Within MS-PBEl, FeRuRh8Ni2 [No. 8] (remark: doubtful: it includes the strain energy of another functional's geometry) is found to have a formation energy of 0.0 eV per atom.

Within DFT (PBEsol), Ag substituting for Mg (next to 2 Cu, 2 La and 8 Mg) in Mg4LaCu [P-62m] (1 in 24) is found to have a substitution energy of -0.2 eV.

Iron replacing molybdenum (FeMo) in ZrWMo2S8 [No. 187] (1 in every 6 substituted) was studied in HSE06 hybrid DFT (remark: doubtful: it includes the strain energy of another functional's geometry), where its substitution energy equals 3.9 eV.

Within HSE06 hybrid DFT, the (10-10) surface of Y3Pt2AuZn3 [No. 189] (film thickness 6.3 Å) (remark: doubtful: it includes the strain energy of another functional's geometry) is found to have a surface energy of 1.5 J/m².